Compound; Space group; System; Theory; Calculated smallest direct gap [eV]
thallium hexafluoroantimonate (TlSbF6); C2/m; (1 0 0)-oriented surface, film 15.3 angstroms in thickness; TASK; 5.854
ScSbSe3; P21/m; -; HSE06+D3; 1.513
(1 0 0)-oriented BaAgF5 surface; P-1; film 8.3 angstroms in thickness; DFT-HSE06; 3.276
(11-20)-oriented YScAl2N4 surface; R3m; film 6.2 angstroms in thickness; HISS; 2.921
(1 0 0)-oriented BZrN2Cl surface; I-4m2; film 7.8 angstroms in thickness; HSE06@PBE; 3.977
KCl3; P-1; (001) surface, 22.8 Å film; mTASK; 3.493
(11-20)-oriented In3GaP2Sb2 surface; R3m; film 4.3 angstroms in thickness; r2SCAN+D3(BJ)-ATM; 1.821
(0 0 1)-oriented rock-salt strontium polonide surface; -; film 10.1 angstroms in thickness; DFT (LDA); 1.677
(0 0 1)-oriented InSnSe3 surface; P-1; film 7.2 angstroms in thickness; DFT-r2SCAN; 1.782
(11-20)-oriented In3Al2PSb4 surface; R3m; film 4.4 angstroms in thickness; PBEsol+D3; 1.557
(0 0 1)-oriented RbSb2Se4 surface; P-1; film 9.3 angstroms in thickness; DFT-HSE06; 2.438
KNaGe2As2; -; (11-20)-oriented slab, roughly 8 angstroms thick; HSE12s; 1.101
(11-20)-oriented Zn2STe surface; R3m; film 6.1 angstroms in thickness; SCAN; 2.272
(1 0 0)-oriented CsRbOsO4 surface; I-4; film 16.6 angstroms in thickness; DFT (LDA); 0.857
cobalt(III) chloride (CoCl3); C2/m; -; HISS; 4.047
(1 0 0)-oriented TiSiC2 surface; P-4m2; film 11.1 angstroms in thickness; DFT-HSE06; 1.237
(1 1 0)-oriented BeCd2O3 surface; Cmc2_1; film 10.0 angstroms in thickness; SG4; 0.620
InAl2AsSb2; Imm2; (010) surface, 6.5 Å film; DFT-HSE06; 0.991
(0 1 0)-oriented BiIn2GaS6 surface; P2_1/m; film 3.8 angstroms in thickness; HISS+SOC; 3.364
CsICl6; R-3m; -; DFT-HSE06; 3.086
(1 1 0)-oriented La2Ni2O5 surface; P4_2/m; film 9.3 angstroms in thickness; HISS+SOC; 2.778
(11-20)-oriented LaYCu2O4 surface; P-3m1; film 3.7 angstroms in thickness; DFT-PBEsol; 2.422
Fr2Te3; Cmc21; (110) surface, 6.9 Å film; HSE12; 2.228
GaAlNAs; Pmn21; (100) surface, 8.7 Å film; HISS; 2.429